Relaxed structures from a DFT study of N on Si's site at the C core of the basal 90° Shockley partial in SiC (P63mc)

They can include metastable forms and reference structures, such as a clean host or a free molecule. Learned potentials proposed many of the starting structures, and made any amorphous part.

The defect in the dipole's cell (C448NSi447, net moment 1 μB), relaxed in r2SCAN:
896
Lattice="19.5304 -20.1947 -1.4829 17.7455 20.1947 1.5496 0 0 12.3107" pbc="T T T"
Si 6.95 -4.821 -0.052
C 7.045 -2.932 -0.126
Si 5.377 -2.203 -0.088
C 19.099 -17.968 -0.025
Si 20.894 -17.342 -0.02
C 15.687 -15.424 -0.011
C 20.979 -15.449 0
Si 17.46 -14.801 -0.003
Si 22.77 -14.823 0.009
C 17.498 -12.908 0.016
C 22.812 -12.919 0.03
Si 15.735 -12.276 0.015
Si 21.039 -12.285 0.026
Si 26.386 -12.321 0.049
C 10.428 -10.412 0.019
C 15.736 -10.397 0.03
C 21.051 -10.39 0.042
Si 13.963 -9.779 0.029
Si 19.272 -9.759 0.04
C 8.649 -7.943 -0.001
C 13.943 -7.902 0.045
Si 10.421 -7.349 0.032
C 31.815 -5.318 0.028
Si 28.181 -4.576 0.037
C 33.739 -2.811 -0.004
C 28.171 -2.602 0.002
Si 31.97 -2.15 -0.021
N 7.211 0.308 0.037
C 26.398 -10.401 0.054
Si 24.619 -9.75 0.052
C 19.251 -7.863 0.057
C 24.617 -7.832 0.065
C 29.973 -7.829 0.052
Si 15.698 -7.259 0.054
Si 21.023 -7.23 0.064
Si 26.4 -7.179 0.067
C 10.411 -5.499 0.054
C 15.648 -5.376 0.076
C 20.97 -5.339 0.083
C 26.385 -5.257 0.08
Si 12.136 -4.812 0.07
Si 17.394 -4.727 0.083
Si 22.739 -4.693 0.092
C 12.072 -2.924 0.112
C 17.279 -2.835 0.106
C 22.622 -2.798 0.122
Si 10.299 -2.375 0.113
Si 15.483 -2.22 0.111
Si 20.794 -2.186 0.113
Si 26.226 -2.075 0.131
C 15.247 -0.335 0.136
C 20.575 -0.302 0.132
Si 18.768 0.324 0.119
Si 13.411 0.27 0.171
Si 24.046 0.371 0.191
C 9.789 -0.529 0.346
C 25.841 -0.219 0.298
C 8.127 -0.393 0.991
C 29.622 -0.194 1.303
C 4.453 -2.849 1.447
Si 7.86 -2.318 1.406
C 2.918 -0.31 1.438
Si 4.725 0.326 1.433
Si 31.412 0.386 1.427
Si 18.241 -17.332 1.516
C 18.325 -15.441 1.534
Si 14.831 -14.776 1.531
Si 20.106 -14.81 1.542
Si 13.09 -12.271 1.549
Si 7.769 -7.332 1.528
C 7.78 -5.471 1.506
C 31.001 -2.759 1.532
Si 2.72 -2.205 1.459
Si 34.673 -2.185 1.529
Si 29.21 -2.051 1.501
C 34.882 -0.291 1.494
Si 36.685 0.335 1.509
C 4.898 2.206 1.473
C 31.585 2.275 1.5
Si 6.729 2.766 1.485
Si 33.358 2.882 1.516
Si 28.164 3.022 1.525
C 6.805 4.672 1.508
C 28.176 4.871 1.54
Si 29.946 5.452 1.539
C 12.204 9.77 1.548
Si 10.428 10.433 1.543
Si 15.776 10.407 1.549
C 15.803 12.31 1.53
C 21.106 12.295 1.533
Si 17.588 12.935 1.528
Si 22.879 12.904 1.532
Si 12.243 12.972 1.529
C 17.65 14.829 1.508
C 22.923 14.787 1.509
Si 14.102 15.485 1.505
Si 19.442 15.46 1.504
C 19.564 17.357 1.477
Si 17.817 17.999 1.476
C 23.645 -15.46 1.55
C 14.855 -12.894 1.55
C 20.149 -12.911 1.561
C 25.484 -12.943 1.584
Si 18.381 -12.282 1.559
Si 23.709 -12.293 1.574
C 13.087 -10.405 1.563
C 18.388 -10.394 1.575
C 23.724 -10.388 1.587
Si 11.312 -9.802 1.56
Si 16.613 -9.765 1.573
Si 21.941 -9.754 1.585
Si 27.29 -9.75 1.596
C 11.303 -7.941 1.568
C 16.59 -7.876 1.59
C 21.929 -7.85 1.6
C 27.296 -7.821 1.602
Si 13.055 -7.295 1.582
Si 18.353 -7.242 1.598
Si 23.708 -7.21 1.607
Si 29.08 -7.173 1.59
C 13.02 -5.421 1.604
C 18.297 -5.355 1.618
C 23.667 -5.31 1.625
C 29.094 -5.237 1.577
Si 9.535 -4.88 1.583
Si 14.753 -4.752 1.616
Si 20.056 -4.713 1.626
Si 30.926 -4.661 1.564
Si 25.447 -4.646 1.63
C 9.533 -3.028 1.637
C 14.648 -2.859 1.644
C 19.936 -2.82 1.649
Si 18.127 -2.201 1.645
C 10.49 2.071 1.639
C 15.933 2.201 1.637
C 21.247 2.232 1.64
C 26.428 2.391 1.636
Si 12.289 2.757 1.633
Si 17.696 2.837 1.63
Si 22.985 2.879 1.641
C 12.225 4.66 1.598
C 17.611 4.727 1.605
C 22.919 4.764 1.607
Si 8.613 5.268 1.562
Si 14.012 5.325 1.596
Si 19.376 5.367 1.602
Si 24.661 5.435 1.593
C 8.632 7.205 1.555
C 13.986 7.234 1.575
C 19.338 7.261 1.58
C 24.642 7.306 1.574
C 29.952 7.322 1.557
Si 12.197 7.853 1.566
Si 17.556 7.881 1.575
Si 22.868 7.901 1.576
Si 28.178 7.925 1.56
C 17.551 9.774 1.555
C 22.857 9.774 1.559
Si 21.091 10.406 1.554
Si 26.397 10.388 1.561
C 25.353 -2.746 1.667
Si 12.86 -2.261 1.657
Si 23.488 -2.156 1.665
C 12.537 -0.385 1.726
C 17.917 -0.315 1.658
C 23.218 -0.277 1.716
Si 16.1 0.308 1.665
Si 21.418 0.34 1.675
Si 10.643 0.176 1.824
Si 26.622 0.546 1.88
Si 7.46 0.249 2.745
Si 28.832 0.549 2.806
C 5.602 -0.338 2.917
Si 6.936 -4.83 3.031
C 7.007 -2.954 2.971
Si 5.33 -2.233 2.987
C 32.239 -0.263 2.98
Si 2.062 0.327 2.984
Si 34.037 0.349 3.028
C 7.661 2.127 2.997
C 2.225 2.219 3.003
C 29.006 2.395 3.042
Si 4.031 2.843 3.01
Si 30.765 2.944 3.046
Si 5.92 5.337 3.049
C 14.979 14.841 3.047
C 20.298 14.819 3.046
Si 22.08 15.442 3.038
Si 16.783 15.468 3.043
C 16.9 17.366 3.02
C 19.097 -17.968 3.056
Si 20.891 -17.342 3.062
C 15.687 -15.424 3.067
C 20.978 -15.448 3.08
Si 17.46 -14.801 3.075
Si 22.769 -14.819 3.091
C 17.498 -12.907 3.094
C 22.811 -12.916 3.11
Si 15.735 -12.276 3.092
Si 21.039 -12.284 3.105
Si 26.386 -12.315 3.129
C 10.427 -10.411 3.095
C 15.735 -10.396 3.108
C 21.051 -10.389 3.12
C 26.398 -10.397 3.133
Si 13.963 -9.778 3.105
Si 19.272 -9.759 3.118
Si 24.618 -9.747 3.13
C 8.648 -7.94 3.073
C 13.943 -7.9 3.119
C 19.252 -7.863 3.134
C 24.616 -7.831 3.143
C 29.973 -7.827 3.13
Si 10.419 -7.344 3.1
Si 15.698 -7.259 3.13
Si 21.023 -7.23 3.142
Si 26.4 -7.179 3.145
C 10.409 -5.49 3.116
C 31.815 -5.318 3.106
Si 12.14 -4.815 3.146
Si 28.181 -4.576 3.114
C 33.74 -2.811 3.074
C 28.171 -2.602 3.079
Si 31.97 -2.15 3.057
C 34.203 2.239 3.054
Si 9.531 2.692 3.135
C 9.52 4.623 3.118
C 14.929 4.707 3.141
C 20.273 4.74 3.146
C 25.543 4.835 3.133
C 30.81 4.817 3.073
Si 11.313 5.291 3.129
Si 16.705 5.353 3.138
Si 22.028 5.386 3.141
Si 27.298 5.469 3.089
C 11.307 7.214 3.109
C 16.668 7.252 3.117
C 21.995 7.273 3.118
C 27.293 7.33 3.097
Si 9.527 7.859 3.094
Si 14.881 7.87 3.11
Si 20.219 7.888 3.115
Si 25.518 7.919 3.109
C 9.535 9.783 3.083
C 14.881 9.771 3.091
C 20.209 9.773 3.095
C 25.511 9.78 3.101
Si 13.103 10.413 3.085
Si 18.439 10.408 3.09
Si 23.739 10.396 3.095
C 13.127 12.326 3.069
C 18.462 12.305 3.07
C 23.742 12.272 3.076
Si 14.921 12.944 3.066
Si 20.239 12.928 3.068
C 15.647 -5.375 3.151
C 20.97 -5.338 3.161
C 26.385 -5.257 3.158
Si 17.394 -4.727 3.159
Si 22.739 -4.692 3.17
C 12.081 -2.933 3.188
C 17.278 -2.835 3.18
C 22.622 -2.798 3.199
Si 10.319 -2.395 3.208
Si 15.48 -2.219 3.184
Si 20.795 -2.186 3.19
Si 26.226 -2.075 3.208
C 15.242 -0.335 3.207
C 20.576 -0.302 3.208
Si 13.405 0.272 3.242
Si 18.769 0.324 3.195
C 13.236 2.165 3.18
C 18.603 2.217 3.173
C 23.865 2.262 3.187
Si 15.012 2.814 3.17
Si 20.354 2.854 3.173
Si 25.568 2.973 3.173
Si 24.046 0.371 3.269
C 25.841 -0.219 3.376
C 9.882 -0.565 3.479
C 8.306 -0.552 4.135
C 29.622 -0.195 4.381
C 4.439 -2.866 4.534
Si 7.892 -2.38 4.499
Si 2.715 -2.207 4.54
C 2.926 -0.311 4.511
Si 4.749 0.306 4.475
Si 31.412 0.386 4.505
C 4.925 2.196 4.532
Si 6.764 2.784 4.539
C 18.002 19.894 4.535
Si 18.24 -17.332 4.595
C 23.652 -15.467 4.625
C 18.325 -15.44 4.613
Si 14.83 -14.776 4.608
Si 20.106 -14.81 4.621
C 14.855 -12.893 4.627
C 20.149 -12.912 4.64
Si 13.089 -12.27 4.626
Si 18.381 -12.282 4.637
C 13.086 -10.404 4.64
Si 11.312 -9.802 4.635
C 11.301 -7.939 4.64
Si 7.767 -7.339 4.606
C 7.781 -5.481 4.585
Si 30.927 -4.661 4.642
C 31.002 -2.759 4.61
Si 34.673 -2.185 4.608
Si 29.21 -2.051 4.579
C 34.881 -0.291 4.574
Si 36.683 0.335 4.592
C 31.585 2.275 4.578
Si 33.358 2.882 4.594
Si 28.164 3.022 4.602
C 6.811 4.686 4.585
C 28.176 4.871 4.617
Si 8.622 5.287 4.641
Si 29.946 5.452 4.616
C 8.633 7.218 4.634
C 29.952 7.322 4.635
Si 12.202 7.861 4.645
Si 28.178 7.925 4.637
C 12.205 9.775 4.627
C 17.551 9.773 4.632
C 22.857 9.774 4.636
Si 10.428 10.435 4.622
Si 15.776 10.408 4.627
Si 21.09 10.404 4.631
Si 26.397 10.389 4.637
C 15.802 12.31 4.608
C 21.103 12.292 4.611
Si 17.587 12.935 4.605
Si 22.874 12.899 4.61
Si 12.243 12.973 4.606
C 17.649 14.828 4.586
C 22.911 14.778 4.586
Si 14.102 15.485 4.583
Si 19.44 15.458 4.581
C 19.561 17.355 4.554
Si 17.814 17.998 4.555
C 25.485 -12.944 4.663
Si 23.71 -12.293 4.653
C 18.388 -10.394 4.653
C 23.724 -10.388 4.665
Si 16.613 -9.765 4.65
Si 21.942 -9.754 4.663
Si 27.29 -9.75 4.676
C 16.59 -7.876 4.666
C 21.929 -7.85 4.678
C 27.296 -7.821 4.681
Si 13.055 -7.298 4.658
Si 18.353 -7.243 4.675
Si 23.708 -7.21 4.685
Si 29.08 -7.173 4.668
C 13.022 -5.425 4.679
C 18.298 -5.355 4.694
C 23.667 -5.31 4.703
C 29.095 -5.237 4.655
Si 9.545 -4.908 4.662
Si 14.755 -4.753 4.692
Si 20.056 -4.713 4.703
Si 25.447 -4.646 4.708
C 9.56 -3.078 4.717
C 14.655 -2.861 4.721
C 19.937 -2.82 4.725
C 25.352 -2.746 4.744
Si 12.871 -2.263 4.734
Si 18.128 -2.201 4.72
Si 23.487 -2.156 4.743
C 17.919 -0.316 4.732
Si 16.104 0.308 4.737
C 10.504 2.086 4.71
C 15.935 2.201 4.712
C 21.246 2.232 4.717
C 26.428 2.391 4.714
Si 12.299 2.766 4.71
Si 17.698 2.838 4.707
Si 22.984 2.879 4.719
C 12.233 4.67 4.675
C 17.611 4.727 4.682
C 22.919 4.764 4.684
Si 14.017 5.33 4.674
Si 19.376 5.368 4.68
Si 24.661 5.435 4.671
C 13.989 7.238 4.653
C 19.338 7.261 4.657
C 24.641 7.306 4.651
Si 17.557 7.881 4.652
Si 22.868 7.901 4.653
C 12.573 -0.381 4.812
C 23.218 -0.277 4.794
Si 21.417 0.34 4.752
Si 10.702 0.185 4.923
Si 26.622 0.546 4.958
Si 7.492 0.218 5.794
Si 28.832 0.549 5.884
C 5.623 -0.351 5.974
C 19.101 -17.969 6.132
Si 20.897 -17.344 6.137
C 15.686 -15.424 6.144
Si 6.94 -4.842 6.113
C 7.02 -2.97 6.057
Si 5.342 -2.246 6.058
Si 31.971 -2.15 6.136
C 32.239 -0.263 6.059
Si 2.077 0.325 6.061
Si 34.038 0.349 6.108
C 7.681 2.113 6.052
C 2.236 2.217 6.078
C 34.203 2.239 6.132
C 29.006 2.396 6.12
Si 4.048 2.832 6.077
Si 30.765 2.944 6.124
Si 5.925 5.337 6.126
C 13.128 12.327 6.148
C 18.46 12.303 6.148
Si 14.922 12.944 6.144
Si 20.236 12.924 6.146
C 14.979 14.841 6.125
C 20.293 14.814 6.125
Si 22.074 15.431 6.12
Si 16.783 15.467 6.122
C 16.901 17.365 6.1
C 20.981 -15.45 6.157
Si 17.459 -14.8 6.153
Si 22.774 -14.825 6.166
C 17.497 -12.907 6.172
C 22.813 -12.921 6.187
Si 15.735 -12.276 6.17
Si 21.04 -12.285 6.183
Si 26.388 -12.321 6.21
C 10.428 -10.412 6.172
C 15.736 -10.397 6.185
C 21.052 -10.39 6.197
C 26.398 -10.401 6.212
Si 13.963 -9.78 6.182
Si 19.272 -9.76 6.196
Si 24.619 -9.749 6.208
C 8.648 -7.945 6.151
C 13.944 -7.903 6.195
C 19.251 -7.863 6.212
C 24.617 -7.832 6.221
C 29.974 -7.828 6.208
Si 10.422 -7.354 6.18
Si 15.698 -7.26 6.206
Si 21.023 -7.231 6.22
Si 26.4 -7.179 6.223
C 10.417 -5.506 6.197
C 15.65 -5.377 6.226
C 20.97 -5.339 6.239
C 26.385 -5.257 6.236
C 31.815 -5.318 6.184
Si 12.145 -4.823 6.222
Si 17.396 -4.728 6.236
Si 22.739 -4.693 6.248
Si 28.181 -4.576 6.192
C 33.74 -2.811 6.153
C 28.171 -2.602 6.157
Si 9.545 2.69 6.208
Si 15.017 2.817 6.248
C 9.526 4.624 6.194
C 14.933 4.709 6.219
C 20.273 4.74 6.224
C 25.543 4.835 6.211
C 30.81 4.817 6.15
Si 11.318 5.294 6.205
Si 16.707 5.354 6.217
Si 22.028 5.386 6.219
Si 27.298 5.469 6.166
C 11.309 7.218 6.186
C 16.67 7.253 6.195
C 21.995 7.272 6.196
C 27.293 7.33 6.174
Si 9.529 7.863 6.173
Si 14.883 7.872 6.189
Si 20.218 7.888 6.193
Si 25.518 7.918 6.186
C 9.536 9.786 6.162
C 14.882 9.772 6.17
C 20.208 9.772 6.173
C 25.511 9.78 6.177
Si 13.104 10.415 6.164
Si 18.438 10.407 6.168
Si 23.738 10.394 6.172
C 23.74 12.269 6.153
C 12.095 -2.94 6.263
C 17.284 -2.836 6.257
C 22.622 -2.799 6.277
Si 10.334 -2.408 6.28
Si 15.491 -2.221 6.259
Si 20.794 -2.186 6.268
Si 26.226 -2.075 6.286
C 15.263 -0.336 6.283
C 20.574 -0.302 6.286
Si 13.441 0.274 6.319
Si 18.767 0.323 6.272
Si 24.045 0.371 6.347
C 13.245 2.167 6.258
C 18.602 2.216 6.251
C 23.864 2.262 6.264
Si 20.354 2.853 6.251
Si 25.567 2.973 6.25
C 25.84 -0.219 6.454
C 9.912 -0.573 6.551
C 8.341 -0.551 7.186
C 29.621 -0.195 7.459
Si 4.78 0.298 7.55
C 4.451 -2.864 7.613
Si 7.911 -2.375 7.58
Si 2.726 -2.208 7.618
C 2.949 -0.313 7.591
Si 31.411 0.386 7.583
C 4.938 2.188 7.605
Si 6.775 2.77 7.606
C 19.561 17.355 7.636
Si 17.816 17.998 7.635
C 18.011 19.894 7.614
Si 18.241 -17.331 7.671
C 23.654 -15.474 7.701
C 18.325 -15.44 7.689
Si 14.83 -14.776 7.686
Si 20.107 -14.81 7.697
C 25.49 -12.962 7.745
C 14.855 -12.894 7.705
C 20.149 -12.912 7.716
Si 13.09 -12.271 7.704
Si 18.381 -12.282 7.714
Si 23.713 -12.301 7.731
C 13.088 -10.405 7.718
C 18.388 -10.394 7.73
C 23.727 -10.394 7.743
Si 11.313 -9.805 7.714
Si 16.613 -9.765 7.728
Si 21.943 -9.756 7.74
C 11.304 -7.945 7.72
C 16.589 -7.876 7.745
Si 7.769 -7.343 7.686
Si 13.058 -7.304 7.735
Si 29.08 -7.173 7.746
C 7.785 -5.488 7.665
C 29.094 -5.237 7.733
Si 9.55 -4.918 7.737
Si 30.926 -4.661 7.72
C 31.001 -2.759 7.687
Si 34.675 -2.185 7.687
Si 29.21 -2.051 7.656
C 34.886 -0.291 7.653
Si 36.692 0.334 7.671
C 31.584 2.275 7.656
Si 33.357 2.882 7.672
Si 28.164 3.022 7.68
C 6.819 4.674 7.66
C 28.176 4.871 7.695
Si 8.626 5.283 7.717
Si 24.661 5.435 7.748
Si 29.946 5.452 7.694
C 8.635 7.215 7.711
C 13.99 7.238 7.731
C 19.338 7.261 7.736
C 24.642 7.306 7.729
C 29.952 7.322 7.712
Si 12.202 7.861 7.723
Si 17.557 7.881 7.731
Si 22.868 7.9 7.731
Si 28.178 7.925 7.714
C 12.206 9.775 7.706
C 17.55 9.773 7.711
C 22.857 9.773 7.714
Si 10.429 10.434 7.701
Si 15.776 10.407 7.706
Si 21.089 10.403 7.709
Si 26.397 10.386 7.715
C 15.802 12.31 7.686
C 21.102 12.29 7.689
Si 17.587 12.934 7.684
Si 22.874 12.896 7.688
Si 12.243 12.973 7.685
C 17.649 14.828 7.664
C 22.913 14.773 7.665
Si 14.103 15.485 7.661
Si 19.44 15.457 7.66
Si 27.291 -9.752 7.753
C 21.929 -7.852 7.756
C 27.297 -7.822 7.758
Si 18.353 -7.243 7.753
Si 23.708 -7.21 7.762
C 13.03 -5.434 7.754
C 18.297 -5.355 7.773
C 23.667 -5.311 7.781
Si 14.761 -4.757 7.769
Si 20.056 -4.714 7.781
Si 25.447 -4.646 7.785
C 9.575 -3.09 7.791
C 14.67 -2.865 7.795
C 19.936 -2.821 7.804
C 25.352 -2.746 7.822
Si 12.892 -2.271 7.806
Si 18.128 -2.202 7.8
Si 23.487 -2.156 7.821
C 17.92 -0.317 7.813
Si 16.107 0.307 7.82
Si 21.416 0.34 7.83
C 10.514 2.074 7.786
C 15.934 2.2 7.793
C 21.246 2.231 7.795
C 26.428 2.391 7.792
Si 12.303 2.766 7.786
Si 17.697 2.837 7.787
Si 22.984 2.879 7.796
C 12.235 4.669 7.752
C 17.611 4.727 7.761
C 22.919 4.764 7.762
Si 14.018 5.329 7.752
Si 19.376 5.367 7.758
C 12.612 -0.387 7.875
C 23.217 -0.277 7.872
Si 10.765 0.167 7.977
Si 26.622 0.546 8.036
Si 7.527 0.235 8.863
Si 28.831 0.549 8.962
C 7.031 -2.968 9.135
Si 5.361 -2.24 9.138
C 5.67 -0.349 9.064
C 32.239 -0.263 9.136
Si 2.1 0.324 9.143
C 7.688 2.104 9.138
Si 4.05 2.826 9.149
C 19.101 -17.968 9.207
Si 20.897 -17.343 9.211
C 15.686 -15.424 9.222
C 20.98 -15.45 9.232
Si 17.46 -14.801 9.23
Si 22.772 -14.827 9.241
C 17.497 -12.907 9.249
Si 15.735 -12.276 9.248
C 8.65 -7.946 9.231
Si 6.947 -4.838 9.191
C 33.739 -2.811 9.23
C 28.171 -2.602 9.235
Si 31.97 -2.15 9.213
Si 34.037 0.35 9.184
C 2.24 2.215 9.154
C 34.203 2.24 9.209
C 29.006 2.396 9.198
Si 30.765 2.944 9.202
C 30.81 4.817 9.228
Si 5.933 5.308 9.211
Si 27.298 5.469 9.244
C 9.535 9.781 9.241
C 14.881 9.771 9.248
Si 13.104 10.413 9.243
Si 18.439 10.407 9.246
C 13.128 12.326 9.227
C 18.461 12.303 9.226
C 23.741 12.268 9.232
Si 14.922 12.944 9.222
Si 20.238 12.925 9.224
C 14.98 14.841 9.204
C 20.296 14.815 9.203
Si 22.079 15.433 9.198
Si 16.784 15.468 9.2
C 16.902 17.366 9.179
C 22.812 -12.923 9.263
Si 21.04 -12.286 9.259
Si 26.389 -12.324 9.285
C 10.428 -10.412 9.251
C 15.736 -10.397 9.263
C 21.052 -10.391 9.275
C 26.399 -10.404 9.288
Si 13.963 -9.779 9.261
Si 19.272 -9.76 9.273
Si 24.62 -9.751 9.285
C 13.942 -7.902 9.276
C 19.251 -7.863 9.29
C 24.617 -7.833 9.298
C 29.974 -7.829 9.286
Si 10.424 -7.357 9.259
Si 15.697 -7.26 9.286
Si 21.023 -7.231 9.297
Si 26.4 -7.18 9.3
C 10.424 -5.511 9.275
C 15.648 -5.377 9.308
C 20.97 -5.339 9.316
C 26.385 -5.258 9.313
C 31.815 -5.318 9.262
Si 12.16 -4.837 9.299
Si 17.395 -4.728 9.316
Si 22.739 -4.693 9.326
Si 28.181 -4.577 9.27
C 12.135 -2.967 9.335
C 17.282 -2.836 9.338
Si 10.388 -2.457 9.344
Si 15.487 -2.223 9.343
Si 20.794 -2.186 9.346
C 13.239 2.164 9.339
C 18.602 2.216 9.33
C 23.864 2.262 9.342
Si 9.546 2.684 9.281
Si 15.014 2.814 9.328
Si 20.354 2.853 9.329
Si 25.567 2.973 9.328
C 9.525 4.617 9.269
C 14.93 4.707 9.298
C 20.273 4.74 9.302
C 25.543 4.835 9.289
Si 11.315 5.289 9.282
Si 16.705 5.353 9.295
Si 22.028 5.385 9.297
C 11.308 7.213 9.263
C 16.668 7.252 9.273
C 21.995 7.272 9.274
C 27.293 7.33 9.252
Si 9.527 7.855 9.253
Si 14.881 7.87 9.268
Si 20.219 7.887 9.271
Si 25.519 7.918 9.264
C 20.208 9.772 9.252
C 25.511 9.779 9.256
Si 23.738 10.393 9.251
C 22.622 -2.799 9.355
Si 26.226 -2.075 9.364
C 15.258 -0.338 9.368
C 20.575 -0.302 9.365
Si 13.431 0.271 9.404
Si 18.768 0.323 9.352
Si 24.045 0.371 9.425
C 10.019 -0.634 9.546
C 25.84 -0.219 9.531
C 8.563 -0.702 9.97
C 29.621 -0.195 10.536
Si 7.959 -2.35 10.636
Si 4.831 0.309 10.643
Si 18.242 -17.332 10.747
C 7.789 -5.484 10.743
C 4.465 -2.84 10.696
Si 2.732 -2.203 10.699
Si 29.21 -2.051 10.734
C 2.981 -0.311 10.686
C 34.884 -0.29 10.727
Si 36.688 0.335 10.743
Si 31.411 0.386 10.66
C 4.923 2.185 10.679
C 31.584 2.275 10.733
Si 6.761 2.687 10.705
Si 33.358 2.882 10.749
C 17.651 14.829 10.742
C 22.917 14.779 10.746
Si 14.102 15.485 10.739
Si 19.444 15.46 10.738
C 19.569 17.358 10.715
Si 17.822 17.998 10.714
C 18.026 19.894 10.695
C 23.65 -15.47 10.777
C 18.325 -15.44 10.767
Si 14.83 -14.776 10.764
Si 20.107 -14.81 10.774
C 25.486 -12.955 10.815
C 14.855 -12.894 10.783
C 20.149 -12.912 10.794
Si 13.09 -12.271 10.782
Si 18.381 -12.282 10.792
Si 23.711 -12.298 10.806
C 13.087 -10.405 10.797
C 18.388 -10.394 10.808
C 23.725 -10.392 10.82
Si 11.312 -9.803 10.794
Si 16.613 -9.765 10.806
Si 21.942 -9.755 10.818
Si 27.291 -9.752 10.829
C 11.302 -7.941 10.803
C 16.589 -7.876 10.823
C 21.929 -7.851 10.834
C 27.297 -7.822 10.835
Si 7.77 -7.34 10.764
Si 13.056 -7.3 10.819
Si 18.353 -7.243 10.831
Si 23.708 -7.21 10.84
Si 29.08 -7.174 10.823
C 13.024 -5.429 10.845
C 29.094 -5.238 10.81
Si 9.557 -4.919 10.817
Si 30.926 -4.661 10.798
C 31.001 -2.76 10.765
Si 34.674 -2.184 10.763
Si 28.164 3.022 10.758
C 6.823 4.623 10.757
C 12.225 4.658 10.831
C 17.611 4.726 10.839
C 22.919 4.764 10.84
C 28.176 4.871 10.773
Si 8.618 5.256 10.797
Si 14.012 5.324 10.832
Si 19.376 5.367 10.836
Si 24.661 5.435 10.826
Si 29.946 5.452 10.772
C 8.632 7.199 10.79
C 13.986 7.233 10.809
C 19.338 7.261 10.813
C 24.642 7.306 10.807
C 29.952 7.322 10.79
Si 12.197 7.853 10.802
Si 17.556 7.881 10.809
Si 22.868 7.9 10.809
Si 28.178 7.925 10.792
C 12.204 9.77 10.785
C 17.551 9.773 10.789
C 22.857 9.773 10.793
Si 10.428 10.432 10.778
Si 15.776 10.407 10.783
Si 21.09 10.404 10.787
Si 26.397 10.386 10.793
C 15.803 12.31 10.764
C 21.104 12.292 10.767
Si 17.588 12.935 10.761
Si 22.875 12.899 10.767
Si 12.243 12.972 10.762
C 18.297 -5.355 10.851
C 23.667 -5.311 10.858
Si 14.756 -4.755 10.852
Si 20.055 -4.713 10.859
Si 25.447 -4.646 10.863
C 9.597 -3.102 10.86
C 14.659 -2.863 10.882
C 19.936 -2.82 10.882
C 25.352 -2.746 10.9
Si 12.875 -2.269 10.893
Si 18.127 -2.202 10.879
Si 23.487 -2.156 10.898
C 17.918 -0.316 10.893
C 23.218 -0.277 10.949
Si 16.103 0.307 10.901
Si 21.417 0.34 10.909
C 10.486 2.06 10.858
C 15.933 2.2 10.871
C 21.247 2.231 10.873
C 26.428 2.391 10.869
Si 12.289 2.754 10.866
Si 17.697 2.837 10.865
Si 22.985 2.879 10.874
C 12.575 -0.386 10.964
Si 10.683 0.168 11.061
Si 26.622 0.546 11.113
Si 28.832 0.549 12.039
C 32.239 -0.263 12.213
C 5.712 -0.248 12.231
Si 2.079 0.328 12.211
C 2.233 2.217 12.23
Si 4.043 2.831 12.232
Si 34.037 0.35 12.26
C 7.541 1.91 12.286
C 34.203 2.24 12.286
C 29.006 2.396 12.275
Si 30.765 2.944 12.279
C 30.81 4.817 12.306
Si 5.925 5.32 12.279
Si 27.298 5.469 12.322
C 11.298 7.197 12.341
C 27.293 7.33 12.33
Si 9.524 7.852 12.327
Si 14.88 7.869 12.345
Si 20.219 7.888 12.349
Si 25.519 7.918 12.342
C 9.535 9.779 12.317
C 14.881 9.77 12.325
C 20.209 9.773 12.33
C 25.511 9.779 12.334
Si 13.104 10.412 12.319
Si 18.44 10.408 12.324
Si 23.739 10.395 12.328
C 13.128 12.326 12.303
C 18.463 12.306 12.304
C 23.743 12.27 12.31
Si 14.922 12.944 12.299
Si 20.241 12.929 12.301
C 14.98 14.841 12.281
C 20.302 14.822 12.281
Si 22.086 15.445 12.278
Si 16.783 15.468 12.277
C 16.901 17.366 12.254
C 13.233 2.163 12.416
C 18.602 2.216 12.407
C 23.865 2.262 12.42
Si 9.498 2.589 12.376
Si 15.01 2.813 12.404
Si 20.354 2.853 12.407
Si 25.568 2.973 12.406
C 9.489 4.564 12.351
C 14.928 4.705 12.375
C 20.273 4.74 12.379
C 25.543 4.835 12.366
Si 11.298 5.262 12.362
Si 16.704 5.352 12.372
Si 22.028 5.386 12.375
C 16.668 7.251 12.35
C 21.995 7.272 12.352
C 18.013 19.895 13.763
